FeRu₂V₅ (space group I4/mmm, tetragonal) was studied in r²SCAN, where its atomic volume equals 12.7 A^3/atom. Within HSE06, the (010) surface of Y6C2N (space group C2/m) (3.5 Å film) is found to have a density of states N(E) averaged over approximately EF ± 0.2 eV of 0.660 states/eV per atom. Within HSE06, CoTa₆W₅ (space group Immm, orthorhombic) is found to have a density of states N(E) averaged over approximately EF ± 0.4 eV of 0.469 states/eV per atom. Within PET-OMat-S+D3(BJ) (machine-learned potential), chalcopyrite AlAs₂Ga is found to have an atomic volume of 22.9 A^3/atom. Ti at the Ta position (site 1 of 4) in C₈MoNb₂Ta₅ (space group C2/m, monoclinic) (1 in 10) was studied in HSE06 (remark: doubtful: it includes the strain energy of another functional's geometry), where its substitution energy E_sub equals -0.89 eV. Zn2TaN3 (space group C2/m) was studied in HSE06 (remark: doubtful: it includes the strain energy of another functional's geometry), where its ΔHf equals -0.42 eV atom⁻¹. Within r²SCAN, In₄PSb₃ (space group P-43m, cubic) is found to have an atomic volume of 32.7 A^3/atom. BaNi2Sn2O7 (space group I4/mmm) was studied in r²SCAN (remark: not the ground state), where its a-axis lattice constant equals 4.150 Å and its c-axis length equals 16.99 Å. Within r²SCAN, HfO₆V₂ (space group C2/m, monoclinic) is found to have a magnetic moment of 0.22 μB/atom. A sheet of Sn2S3Te (space group C2/m) (2 layers) was studied in HSE06+D3, where its calculated energy gap equals 1.28 eV. AlAs₅Ga₄(010) surface (space group Cm, monoclinic) (4.0 Å film) was studied in r²SCAN, where its γ_surf equals 0.59 J/m^2. Mo at the W position in Bi₂O₆W (space group Aea2, orthorhombic) (1 in 4) was studied in PET-OMAD-S (machine-learned potential), where its substitution energy E_sub equals 0.78 eV.